Calculated properties

## Si3Ge2Sn [I-4m2, tetragonal], neutral V(Sn), 30-atom supercell, referenced to the pure elements
LAK results
remark: doubtful: it includes the strain energy of another functional's geometry
formation enthalpy: 0.90 eV

## Nb2WTiC4 [R3m, rhombohedral], neutral Ti(W), 32-atom supercell, referenced to the pure elements
MACE-MPA-0 (machine-learned potential) results
formation enthalpy: -2.52 eV

## Ca3Mg3In8 [C2/m]
DFT (PBEsol) results
electronic density of states near the Fermi level (within about 0.4 eV): 0.355 states/eV per atom

## AgCrTe2 (11-20) surface [R-3m, rhombohedral], slab thickness = 5.9 Å
DFT (LDA) results
calculated VBM–CBM gap: 0.00 eV